Calculated properties

Q: What does RPBE give for WSi2 (C11b) (211) twin boundary with C on Si sites (one impurity atom per 0.85 nm²) (remark: not checked against measurements)?
A: The impurity segregation energy at the most favourable site with respect to a substitutional lattice site in bulk WSi2 (negative = exothermic) is -1.76 eV.